How well do first-principles methods describe BaMg2Pb2 (P4/nmm)?

Lattice constant c
- expt.: 12.11 Å (CaBe2Ge2 type, X-ray diffraction)
- calculated, DFT-PBEsol: 12.22 Å